DFT results

According to MACE-MPA-0+D3(BJ) (machine-learned potential), ordered Ga0.875Al0.125Te0.125Se0.875 [P3m1] has an elastic constant C44 of 13.88 GPa and a Poisson's ratio (Hill average) of 0.262.
At the PET-MAD-S 1.6 (machine-learned potential) level, bismuth antimonate [I41/amd] shows an elastic constant C44 of 35.70 GPa, a Poisson's ratio (Hill average) of 0.353, a longitudinal speed of sound in a polycrystal of 4.771 km/s, a transverse speed of sound in a polycrystal of 2.273 km/s and an elastic Debye temperature of 302.9 K.
At the PET-MAD-S 1.6 (machine-learned potential) level, CaGeTe2 [P4/mmm] shows an elastic constant C44 of 17.19 GPa, a Poisson's ratio (Hill average) of 0.231, a longitudinal speed of sound in a polycrystal of 4.054 km/s, a transverse speed of sound in a polycrystal of 2.399 km/s and an elastic Debye temperature of 254.6 K.
At the MACE-MPA-0 (machine-learned potential) level, CeRuSbO [P4/nmm] shows an elastic constant C44 of 64.11 GPa, a Poisson's ratio (Hill average) of 0.279, a longitudinal speed of sound in a polycrystal of 4.481 km/s, a transverse speed of sound in a polycrystal of 2.483 km/s and an elastic Debye temperature of 310.0 K.
At the MACE-MPA-0 (machine-learned potential) level, Zr2PdAu3Al2 [P3m1] shows an elastic constant C44 of 53.00 GPa, a Poisson's ratio (Hill average) of 0.318, a longitudinal speed of sound in a polycrystal of 4.425 km/s, a transverse speed of sound in a polycrystal of 2.286 km/s and an elastic Debye temperature of 289.0 K.
At the MACE-MPA-0 (machine-learned potential) level, HgCoS2 [R-3m] (remark: doubtful: it relaxed to a cell whose proportions differ from the given one's by over 8%) shows an elastic constant C44 of 8.34 GPa, a Poisson's ratio (Hill average) of 0.354, a longitudinal speed of sound in a polycrystal of 2.815 km/s, a transverse speed of sound in a polycrystal of 1.338 km/s and an elastic Debye temperature of 165.0 K.
According to PET-OMat-S (machine-learned potential), CrPd2Ag [P4/mmm] has an elastic constant C44 of 89.06 GPa, a Poisson's ratio (Hill average) of 0.305, a longitudinal speed of sound in a polycrystal of 4.495 km/s, a transverse speed of sound in a polycrystal of 2.381 km/s and an elastic Debye temperature of 316.9 K.
According to MACE-MPA-0+D3(BJ) (machine-learned potential), Cs3ClBr2 [P-3m1] has an elastic constant C44 of 9.30 GPa, a Poisson's ratio (Hill average) of 0.329, a longitudinal speed of sound in a polycrystal of 2.392 km/s, a transverse speed of sound in a polycrystal of 1.208 km/s and an elastic Debye temperature of 113.1 K.
According to Stillinger-Weber (force field), ordered Hg0.8Zn0.2Se0.2Te0.8 [I-4m2] has an elastic constant C44 of 18.50 GPa, a Poisson's ratio (Hill average) of 0.344, a longitudinal speed of sound in a polycrystal of 2.956 km/s, a transverse speed of sound in a polycrystal of 1.440 km/s and an elastic Debye temperature of 152.7 K.
According to MACE-MPA-0 (machine-learned potential), Pt3Mg [I4/mmm] has an elastic constant C44 of 77.21 GPa, a Poisson's ratio (Hill average) of 0.326, a longitudinal speed of sound in a polycrystal of 3.896 km/s, a transverse speed of sound in a polycrystal of 1.982 km/s and an elastic Debye temperature of 264.7 K.
According to HSE06, magnesium hexafluorotitanate [R-3] (remark: doubtful: the cell may not be fully relaxed) has an elastic constant C44 of 57.39 GPa.
According to PBEsol, BeHg3S4 [P-43m] has an elastic constant C44 of 32.22 GPa, a Poisson's ratio (Hill average) of 0.348, a longitudinal speed of sound in a polycrystal of 3.761 km/s, a transverse speed of sound in a polycrystal of 1.815 km/s and an elastic Debye temperature of 216.5 K.
At the MACE-MPA-0 (machine-learned potential) level, TaNb2Si2 [P4/mbm] shows an elastic constant C44 of 160.6 GPa, a Poisson's ratio (Hill average) of 0.264, a longitudinal speed of sound in a polycrystal of 6.690 km/s, a transverse speed of sound in a polycrystal of 3.787 km/s and an elastic Debye temperature of 501.1 K.
According to SevenNet-l3i5 (machine-learned potential), NbMoCo8Al2 [P3m1] has an elastic constant C44 of 31.36 GPa, a Poisson's ratio (Hill average) of 0.367, a longitudinal speed of sound in a polycrystal of 5.578 km/s, a transverse speed of sound in a polycrystal of 2.554 km/s and an elastic Debye temperature of 371.9 K.
According to PET-OMat-S (machine-learned potential), ordered HfCuGe0.5Si0.5As [P-4m2] has an elastic constant C44 of 65.11 GPa, a Poisson's ratio (Hill average) of 0.281, a longitudinal speed of sound in a polycrystal of 4.667 km/s, a transverse speed of sound in a polycrystal of 2.574 km/s and an elastic Debye temperature of 336.8 K.
At the MACE-MPA-0 (machine-learned potential) level, TaNi6As [P4/mmm] shows an elastic constant C44 of 71.08 GPa, a Poisson's ratio (Hill average) of 0.338, a longitudinal speed of sound in a polycrystal of 5.131 km/s, a transverse speed of sound in a polycrystal of 2.541 km/s and an elastic Debye temperature of 369.7 K.
According to EAM (force field), FePt3Ni3 [R3m] has an elastic constant C44 of 53.34 GPa, a Poisson's ratio (Hill average) of 0.363, a longitudinal speed of sound in a polycrystal of 4.102 km/s, a transverse speed of sound in a polycrystal of 1.905 km/s and an elastic Debye temperature of 274.3 K.
According to PET-MAD-S 1.6 (machine-learned potential), Tl2MgBr2Cl2 [I4/mmm] has an elastic constant C44 of 4.12 GPa, a Poisson's ratio (Hill average) of 0.337, a longitudinal speed of sound in a polycrystal of 2.656 km/s, a transverse speed of sound in a polycrystal of 1.318 km/s and an elastic Debye temperature of 142.5 K.
At the PET-OMat-S (machine-learned potential) level, NiAuSn4 [P4/mmm] shows an elastic constant C44 of 8.16 GPa, a Poisson's ratio (Hill average) of 0.412, a longitudinal speed of sound in a polycrystal of 3.138 km/s, a transverse speed of sound in a polycrystal of 1.212 km/s and an elastic Debye temperature of 142.8 K.
According to PET-MAD-S 1.6 (machine-learned potential), Cs2SnCl2At2 [I4/mmm] has an elastic constant C44 of 5.61 GPa and a Poisson's ratio (Hill average) of 0.253.
At the PET-OMAD-S (machine-learned potential) level, ordered AgCl0.5I0.5 [P3m1] shows an elastic constant C44 of 3.15 GPa, a Poisson's ratio (Hill average) of 0.443, a longitudinal speed of sound in a polycrystal of 2.670 km/s, a transverse speed of sound in a polycrystal of 0.856 km/s and an elastic Debye temperature of 93.91 K.
At the MACE-MPA-0 (machine-learned potential) level, Pd5GaP [P4/mmm] shows an elastic constant C44 of 57.64 GPa, a Poisson's ratio (Hill average) of 0.332, a longitudinal speed of sound in a polycrystal of 4.801 km/s, a transverse speed of sound in a polycrystal of 2.405 km/s and an elastic Debye temperature of 324.6 K.
According to SevenNet-0 (machine-learned potential), Rb2SrF2I2 [I4/mmm] (on the lattice of Rb2CaF2I2) has an elastic constant C44 of 5.89 GPa, a Poisson's ratio (Hill average) of 0.290, a longitudinal speed of sound in a polycrystal of 3.003 km/s, a transverse speed of sound in a polycrystal of 1.635 km/s and an elastic Debye temperature of 171.6 K.
At the PET-MAD-S 1.6 (machine-learned potential) level, Nb4PbGaC2 [P-6m2] shows an elastic constant C44 of 82.71 GPa, a Poisson's ratio (Hill average) of 0.298, a longitudinal speed of sound in a polycrystal of 5.218 km/s, a transverse speed of sound in a polycrystal of 2.799 km/s and an elastic Debye temperature of 372.9 K.
According to PET-MAD-S 1.6 (machine-learned potential), KSbSeTe [R3m] has an elastic constant C44 of 18.42 GPa, a Poisson's ratio (Hill average) of 0.266, a longitudinal speed of sound in a polycrystal of 3.273 km/s, a transverse speed of sound in a polycrystal of 1.849 km/s and an elastic Debye temperature of 191.3 K.
At the PET-OMat-S (machine-learned potential) level, HfTa3Mo4 [P4/mmm] shows an elastic constant C44 of 34.51 GPa, a Poisson's ratio (Hill average) of 0.389, a longitudinal speed of sound in a polycrystal of 4.478 km/s, a transverse speed of sound in a polycrystal of 1.906 km/s and an elastic Debye temperature of 248.8 K.
At the MACE-MPA-0+D3(BJ) (machine-learned potential) level, Ag2TeBr6 [R-3] shows an elastic constant C44 of 6.44 GPa and a Poisson's ratio (Hill average) of 0.323.
According to SevenNet-l3i5 (machine-learned potential), Fe2Ni3Ge [P-3m1] has an elastic constant C44 of 30.97 GPa, a Poisson's ratio (Hill average) of 0.410, a longitudinal speed of sound in a polycrystal of 4.848 km/s, a transverse speed of sound in a polycrystal of 1.890 km/s and an elastic Debye temperature of 280.9 K.
At the PET-OMat-S (machine-learned potential) level, PdHgIn4 [P4/mmm] (on the lattice of PdZnIn4) shows an elastic constant C44 of 9.24 GPa, a Poisson's ratio (Hill average) of 0.428, a longitudinal speed of sound in a polycrystal of 3.134 km/s, a transverse speed of sound in a polycrystal of 1.112 km/s and an elastic Debye temperature of 131.2 K.
At the PET-OMAD-S (machine-learned potential) level, V2Pt3 [I4/mmm] shows an elastic constant C44 of 122.1 GPa, a Poisson's ratio (Hill average) of 0.294, a longitudinal speed of sound in a polycrystal of 5.063 km/s, a transverse speed of sound in a polycrystal of 2.736 km/s and an elastic Debye temperature of 377.2 K.
According to PET-OMat-S (machine-learned potential), CdGe3C2 [P3m1] has an elastic constant C44 of 41.42 GPa, a Poisson's ratio (Hill average) of 0.284, a longitudinal speed of sound in a polycrystal of 4.681 km/s, a transverse speed of sound in a polycrystal of 2.572 km/s and an elastic Debye temperature of 329.6 K.
According to MACE-MPA-0 (machine-learned potential), Rb2CdGeTe4 [I-42m] has an elastic constant C44 of 0.64 GPa and a Poisson's ratio (Hill average) of 0.374.